crystal, symmetry, system, theory, remark, result
"hydroxylated monoclinic ZrO2(001), with 7.5 bridging OH per nm², after replacing 1.9 OH per nm² by Br", -, "reaction OH(surface) + 1/2 Br2(g) → Br(surface) + 1/2 O2(g) + 1/2 H2(g), 1.07 nm² cell", rev-vdW-DF2//r2SCAN+rVV10, not checked against measurements, "cumulative average reaction energy up to this coverage, starting from zero 1.95 eV"
[Zn(C₂H₄NO₂)₃]⁻ anion in water, -, "octahedral, singlet, ligand bound by 3 amine N and 3 carboxyl O; ligand, in any protonation state: glycinate", ωB97M-V/SMD//B3LYP-D4 with 12 explicit outer waters, -, net intrinsic atomic orbital charge of the outer-sphere water molecules -0.48 e
polar orthorhombic Hf₀.₅Zr₀.₅O₂ (space group Pca2_1) with 6.25% of the cations replaced by Al and 3.12% of the anions replaced by Cl, -, "stress-free, one SQS (Hf₁₅Zr₁₅Al₂O₆₂Cl₂), homogeneous switching, polar layers become spacers and spacers become polar", r2SCAN+rVV10, not checked against measurements, "energy barrier for polarization reversal 39.0 meV per formula unit; energy offset of the reversed-polarization state from the starting state, without dopant migration 31.8 meV per formula unit; spontaneous polarisation along c, taken as half the switched charge 35.6 μC/cm2"
reaction AlCl3* → AlCl2* + Cl* on Al-terminated γ-TiAl(110) precovered with 4.4 N(CH3)2 per nm², -, in-plane cell area 1.37 nm², optB88-vdW//rev-vdW-DF2, "the same calculation in rev-vdW-DF2 missed its lab check on clean surfaces' barriers; the surface itself rearranges; the layer rearranges into a higher form than its reference, and a lower one may exist; the saddle has no imaginary mode on a rigid slab", "forward barrier Ea,fwd, referenced to the adsorbed reactant 0.44 eV"
F-43m CdTe host with sodium incorporated at 3.12% of the cadmium lattice positions (4.5×10²⁰ cm⁻³), -, "regular array of uncharged dopant atoms, r2SCAN+rVV10-optimized cell of the undoped host, spin-orbit effects omitted", HSE06 on r2SCAN geometries, this method missed its lab check, blue shift of the absorption edge 0.295 eV; hole optical effective mass 0.621 m_e; unscreened Drude plasma energy 1.00 eV
O-deficient site (V_O) with added H close to the a-ZrO₂/a-Al₂O₃ interface, -, 0.1 Å into the a-Al₂O₃ from interface 1, HSE06, one site in one model; the glass itself may hold the carrier; this method missed its lab check, +1/0 trap level above the valence band edge of amorphous ZrO₂ 4.56 eV
Mo deposition on a Mo(321) substrate by thermal ALD with sequential exposures to Mo(η6-ethylbenzene)2 and H₂, -, "doses: 10 Pa for 2 s then 100 Pa for 10 s, with 5 s purges, PhEt: ethylbenzene", a mean-field microkinetic model on RPBE//rev-vdW-DF2 (worse than guessing on published processes), "this model missed its lab check; every site acts as a step edge in the model; the precursor already loosens a ligand as it lands; the model has no sink for the precursor's carbon, so any that stays limits growth; saturation is unsure, as dense layers rebuild the surface; no growth of Mo, with solid Mo2C favoured; that may be false, as this functional puts deposition too far uphill; a gap in growth may be false, as a full layer can jam in the model", net number of Mo atoms deposited per unit area per cycle at 100 °C 0.00 atoms/nm²
N_O centre near the interface of Al₂O₃-capped GaN(0001), -, "1.8 Å into the amorphous Al2O3 from interface 2, the N face, (000-1), of GaN against Al2O3, at a site bonded to 3 Al, Fermi level at the VBM of GaN, against N2 molecules and O2 molecules", HSE06, one site in one model; the defect moves or rebonds away from this site; not checked against measurements, formation energy (q = -1) 6.32 eV
amorphous Ga-Zn-O with Ga:Zn = 2:1, -, "mean spectrum of 8 random O atoms, defect-free quenched configuration #1, spectral broadening 1 eV, measured ZnO peak used as the energy calibration standard", LAK with a full core hole on r2SCAN geometries, such values missed their lab check; a learned potential made the glass, "E_onset (O K-edge, σ = 0.25 Mb) 532.73 eV; normalized first moment of the O K-edge XAS spectrum over 528–548 eV 538.75 eV; O K-edge absorption peak energy (single peak) 534.9 eV"
diamond (carbon), -, "complex of an interstitial hydrogen atom and a substitutional silicon impurity, spin-polarized, total moment 0 μB at charge state +1 and 1 μB at charge state 0, not the lowest-energy structure but a metastable one at charge state +1", DD-r2SCAN, the pair isn't bound at some charges; one vibration describes it poorly; such values missed their lab check, "Huang–Rhys factor for lattice relaxation after the charge-state change 0 → +1, evaluated in charge state +1 4.3; ħω_eff, charge state q = +1, along the +1/0 configuration coordinate 139 meV; Huang–Rhys factor for lattice relaxation after the charge-state change +1 → 0, evaluated in charge state 0 17; ħω_eff, charge state q = 0, along the +1/0 configuration coordinate 133 meV; PL band width W(0 K) for hole capture by the 0 state 0.18 eV"
dysprosia, Ia3̄, phosphorus substitutional on oxygen, HSE06, a further charge may be stable; not checked against measurements, highest stable charge state 7 e
dissociative electron capture by gaseous Mn(CF₃)(CO)₅ to form the Mn(CF₃)(CO)₄⁻ anion and neutral CO, -, -, PBE0-D3(BJ)//ωB97X-D3(BJ), not checked against measurements, thermodynamic threshold (T = 0 K) -1.06 eV
ZrSiO4, I41/amd, "Y on Zr's site next to Y on Zr's site, in its lowest form at each charge", HSEsol, the pair may not be bound; not checked against measurements, "lowest diagonal component of the elastic dipole tensor in its principal axes, for charge state -2 and a Fermi level at the valence band edge (positive if it swells the crystal) 24.3 eV; P2 (principal elastic dipole components ordered P1 ≤ P2 ≤ P3, positive = expansive), q = -2, EF = E_VBM 24.5 eV; elastic dipole tensor, max. principal value (q = -2, EF at VBM, > 0 for expansion) 27.3 eV"
an extra Ge atom in amorphous Cu50Zr50, -, "relaxed from the largest voids, mean over sites", RPBE on r2SCAN geometries, not checked against measurements; a learned potential made the glass; other atoms move most in some hops, solution energy at the transition state of the lowest-barrier hop (bulk Ge reference) -0.17 eV
"initially bare Nb(110), after adsorbing 3.3 O per nm²", -, "removal of one surface atom as NbO2(g), 0.92 nm² cell", rev-vdW-DF2//r2SCAN+rVV10, not checked against measurements; an upper bound, "E_rem, lowest value among the sites found, any ligands sourced from the surface 9.09 eV"
Si–N bond cleavage in the silicon nitride cluster model Si(NH₂)₂(OH)-NH₂ by F⁻ with NH₄⁺ in aqueous solution, -, "3 additional explicit water molecules, 1 M preassociated etchant, associative pathway", r2SCAN-D4/SMD//B3LYP-D4, this method missed its lab check, "G(reactant complex) − G(separated reactants) at 25 °C 3.5 kJ mol⁻¹; relative Gibbs energy of TS1 (Si-F formation, 25 °C, separated reactants taken as zero) 29.0 kJ mol⁻¹; free energy ΔG of the reaction intermediate referenced to infinitely separated reactants (adduct, 25 °C) -24.7 kJ mol⁻¹; free energy of the second transition state (Si–N bond breaking) relative to the isolated reactants at 25 °C -2.4 kJ mol⁻¹; ΔG of the product complex vs. separated reactants (25 °C) -65.5 kJ mol⁻¹"
monoclinic hafnia, P2₁/c, "complex of a tungsten substitutional on hafnium and a lanthanum substitutional on hafnium, charge 0, spin 1/2, about C1 symmetry, nucleus: Hf with 7 O at 2.04 to 2.22 Å, 3.38 Å from the atom with the most spin", PBEsol on HSE06 geometries, hardly checked against measurements for such a metal; the isotropic part lacks core polarization, ¹⁷⁷Hf Fermi contact hyperfine interaction 30.3 MHz; dipolar ¹⁷⁷Hf hyperfine coupling constant T (A∥ = a_iso + 2T) 0.95 MHz
"CH₃CH₂CH₂* → CH₃CHCH₂* + H* on D0₂₃-ZrAl₃(110), Al-terminated", -, -, rev-vdW-DF2, -, "stretched C-H bond length in the TS geometry (bond breaking) 1.65 Å; ν_imag of the transition state (magnitude, slab frozen) 731 cm⁻¹; net Bader charge on the adsorbate in the activated complex -0.83 e; ZPE correction to the forward barrier -0.17 eV"
c-indium(III) oxide, -, "complex of a vacancy on the indium sublattice and a magnesium substitutional on indium, first In site 6-coordinate by O, mean 2.18 Å, second In site 6-coordinate by O, mean 2.19 Å, spin-only moments 3 μB (charge +1) and 2 μB (charge 0)", r2SCAN, "the same atoms are lower as another defect; such barriers missed their lab check, and real ones can be far lower", "activation barrier for capture of an electron at charge +1, Marcus model 0.62 eV"
β-Ga₂O₃(010) covered by 5.8 terminal OH and 5.8 bridging OH groups per nm², -, "etch step *Ga + *OH + HF(g) + HF(g) → *Ga-F + HF(g) + H2O(g) (HF turning OH into H2O, with a second HF as the proton's relay), simulation cell of 1.37 nm²", r2SCAN+rVV10, not checked against measurements; a higher saddle may lie on the way; the saddle covers only a later part of the step, activation barrier with respect to the path's initial configuration 0.15 eV; transition-state energy relative to the separated reactants -1.59 eV
diamond-structure Si (Fd-3m) in which Se replaces 1.56% of the atoms (N_Se = 7.7×10²⁰ cm⁻³), -, "periodic neutral impurities, r2SCAN lattice of the undoped host, spin-orbit coupling neglected", TASK on r2SCAN geometries, not checked against measurements; its carriers are neither clearly free nor bound, "ΔE_VBM (doped minus undoped, host cores aligned) -0.102 eV; Bloch character retained by the valence band edge 97 %; Se-projected weight of the valence-band edge 2.0 %"
molybdenite (molybdenum disulphide), P6₃/mmc, "complex of an oxygen substitutional on sulfur and a nitrogen substitutional on sulfur, C_3v-symmetric center with charge -1, 2H host at measured lattice parameters", HSE06, -, average N–Mo bond length over 3 bonds to the defect N 2.006 Å; average O–Mo bond length over 3 bonds to the defect O 2.064 Å
Si–O bond cleavage in Si(OSiH₃)F₂-OSiH₃ (a cluster model of SiO₂) by HF₂⁻ in aqueous solution, -, "extra explicit waters: 6, etchant: 1 M, mechanism: associative", ωB97M-V/SMD//B3LYP-D4, this method missed its lab check, "G_rel of the 4th TS (Si–O bond-breaking step, 25 °C, separated reactants as reference) 9.0 kJ mol⁻¹; ΔG of the product complex vs. separated reactants (25 °C) -4.1 kJ mol⁻¹"
CuAu, P4/mmm, "brittle cleavage parallel to the (100) crystallographic plane, L10 ordering", r2SCAN, this method missed its lab check; leaves out plastic flow and lattice trapping, Griffith K_Ic for the least tough crack-front direction 0.447 MPa m^0.5; maximum Griffith mode-I fracture toughness over crack-front directions 0.512 MPa m^0.5
amorphous In-Ga-Zn oxide (In:Ga:Zn = 10:1:1), -, "O atom (bonded to 4 In at 2.13 to 2.45 Å), defect-free, quenched sample 6", r2SCAN with semicore states, such values missed their lab check; a learned potential made the glass, ¹⁷O quadrupolar coupling constant C_Q 2.30 MHz
model 2 of the amorphous SiO₂/amorphous InGaZnO₄ heterostructure, -, Zn atom (bonded to 3 O at 1.94 to 2.01 Å and 1 N at 2.01 Å; bonded to the added N; 2.3 Å into the amorphous InGaZnO4 from the interface) at N on O's site with added H (charge +6; 0.2 Å into the amorphous InGaZnO4 from the interface) in a stack, r2SCAN ΔSCF on HSE06 geometries, atoms' shifts narrowly missed their lab check; one small model of the interface; includes a wider rearrangement of the stack; an unsure alignment, EB − ⟨EB⟩ for Zn 2p (average taken inside the amorphous InGaZnO₄ without the defect) 1.78 eV
amorphous In-Ga-Zn oxide (In:Ga:Zn = 1:4:1), -, "O atom (bonded to 1 In and 2 Ga; 3.31 Å from the defect) at an O vacancy holding one H (charge +1; as H on metal; the missing O was bonded to 3 Ga; nearest metals Ga at 1.8 Å, Ga at 2.0 Å, Ga at 2.5 Å, Ga at 3.4 Å and In at 3.6 Å)", r2SCAN, such values missed their lab check; a learned potential made the glass, ¹⁷O quadrupolar coupling constant C_Q 5.66 MHz; EFG asymmetry parameter η 0.25
gaseous SnF4(py), -, name: tetrafluoro(pyridine)tin, G0W0@ωB97X-D3(BJ)//ωB97X-D3(BJ), not checked against measurements, "ionization energy of occupied level 8, counted from the highest, degenerate levels grouped 14.7 eV; ionization energy of occupied level 9, counted from the highest, degenerate levels grouped 14.8 eV; ionization energy of occupied level 10, counted from the highest, degenerate levels grouped 15.6 eV; ionization energy of occupied level 11, counted from the highest, degenerate levels grouped 15.7 eV; ionization energy of occupied level 12, counted from the highest, degenerate levels grouped 16.1 eV; ionization energy of occupied level 13, counted from the highest, degenerate levels grouped 16.4 eV"
LaF3(0001), -, "ligand transfer F* + GeCl4 → Cl* + GeFCl3, which hands Cl to a top La atom (originally bonded to 9 F), 1.33 nm² cell", RPBE//r2SCAN+rVV10, r2SCAN+rVV10 missed its lab check on barriers; other bonds change too; the saddle may be that of another motion, reaction barrier with respect to the path's starting point 0.62 eV; transition-state energy relative to the separated reactants 0.97 eV; reverse activation energy from an intermediate 0.43 eV; overall activation barrier including product desorption (maximum energy increase from any state to a subsequent one) 0.97 eV
amorphous In-Ga-Zn-O (In:Ga:Zn = 3:1:1), -, "In atom (bonded to 6 O; 3.16 Å from the defect) at interstitial H (charge +1; as a hydroxyl; nearest metals Ga at 2.4 Å, In at 2.6 Å, Ga at 2.6 Å, In at 2.9 Å and In at 2.9 Å)", HSE06 on r2SCAN geometries, "such values missed their lab check, which had only other elements; a learned potential made the glass", nuclear quadrupole interaction constant C_Q(¹¹⁵In) 171 MHz
rock-salt lead(II) selenide, Fm3̄m, phosphorus substitutional on lead, HSE06, this method missed its lab check, highest stable charge state 1 e; lowest stable charge state 0.00 e
an O vacancy with added F near the interface of amorphous Al2O3 on amorphous SiO2, -, 5.2 Å into the amorphous Al2O3 from interface 1, HISS, one site in one model; a nearby site is lower; a lower state of another sort isn't counted; includes a wider rearrangement of the stack; a lower structure may be missing; not checked against measurements, "energy change on passivation, atoms exchanged with F₂ molecules, Fermi level at midgap of amorphous Al₂O₃ (negative if exothermic) -5.19 eV; passivation reaction energy at the midgap Fermi level of amorphous Al₂O₃, HF consumed and 1/2 H₂ formed (negative if exothermic) -2.15 eV"